Computed values

r²SCAN gives Hf₂FeCu in P4/mmm a magnetic moment of 0.14 μ_B/atom.
WC predicts that Ni3Fe3Cu2 in Cmmm has a magnetic moment of 1.27 μ_B/atom.
LDA predicts that Ru₂Co₃ in Immm has a magnetic moment of 0.79 μ_B/atom.
optPBE-vdW predicts that Ni₃AgCu₄ in Pmm2 has a magnetic moment of 0.04 μ_B/atom.
GGA-PBEsol predicts that CoCuAgAl2 in Cmcm has a magnetic moment of 0.32 μ_B/atom.
HSE gives Zr₃RuFe₂ in P4/mmm a magnetic moment of 0.32 μ_B/atom.
MS0 gives U2CoPtSn in Pmc21 (remark: doubtful) a magnetic moment of 0.52 μ_B/atom.
HISS predicts that the (11-20) surface of TlCrVI6 in P312 (7.1 Å film) has a magnetic moment of 0.67 μ_B/atom.
MS-B86bl gives a (11-20) film of YIr2O6 (about 10 Å thick (on the ordered crystal's own axes)) (remark: not the ground state) a magnetic moment of 0.02 μ_B/atom.
HISS gives KNa2CrO4 in I-42m a magnetic moment of 0.12 μ_B/atom.
PBEsol+SOC predicts that Cs₂NpBr₆(111) surface in Fm3̄m (film thickness 12.7 Å) has a magnetic moment of 0.30 μ_B/atom.
HSE06+D3 predicts that PbMnBr₄ in P2/m has a magnetic moment of 0.83 μ_B/atom.
r²SCAN gives GdCuO₃(100) surface in Pnma (film thickness 12.5 Å) a magnetic moment of 1.40 μ_B/atom.
r2SCAN+rVV10 predicts that NaLiMgCoF₆ in R3 has a magnetic moment of 0.30 μ_B/atom.
HSE predicts that the (100) surface of FeIrPt6 in I4/mmm (7.7 Å film) has a magnetic moment of 0.74 μ_B/atom.
GGA-PBEsol predicts that Co₆PdPt₃Ni₆ in Fmm2 has a magnetic moment of 1.04 μ_B/atom.
BEEF-vdW gives ordered MoIn₀.₅Ga₀.₅O₄ in Imm2 a magnetic moment of 0.17 μ_B/atom.
HISS gives the (110) surface of MoO2 in Fm-3m (8.7 Å film) a magnetic moment of 0.67 μ_B/atom.
HSE06+D3(BJ) gives a freestanding sheet of ordered VSnS₂.₅Se₁.₅ in Cm (2 ML) (remark: doubtful: the cells may be in different spin or electronic states, so their differences needn't come from the stated change) a magnetic moment of 0.21 μ_B/atom.
GGA-PBEsol gives Mn₄FePtNi₄ in P4/m a magnetic moment of 2.05 μ_B/atom.
r²SCAN predicts that BaSr₂RhO₅(100) surface in Immm (film thickness 5.7 Å) has a magnetic moment of 0.19 μ_B/atom.
GGA-PBEsol gives the (0001) surface of FeCo4 in R-3m (4.0 Å film) a magnetic moment of 2.02 μ_B/atom.
GGA-PBEsol predicts that Sc₃CoIn₂(110) surface in P4/mmm (film thickness 6.7 Å) has a magnetic moment of 0.00 μ_B/atom.
mBEEF predicts that Co₂NiAl(100) surface in I4̄m2 (film thickness 5.4 Å) has a magnetic moment of 0.88 μ_B/atom.